DFT results

Q: What does HSE06 give for H_i in a-In-Ga-O (In:Ga = 1:5) (realization no. 3 of the 180-atom cell, electron chemical potential at the CBM, atomic reference ½H2) (remark: a learned potential made the glass; the activation energy is too high, to judge by measurements)?
A: The lowest formation energy plus long-range migration barrier (charge +1) is 0.55 eV.

Q: What does HSE06 (relaxed in HSE06) give for a-SnO2:H_i (realization no. 2 of the 156-atom cell, electron chemical potential at the CBM, atomic reference ½H2) (remark: a learned potential made the glass; the activation energy is too high, to judge by measurements on In-Ga-Zn oxides)?
A: The lowest formation energy plus long-range migration barrier (charge +1) is -0.30 eV.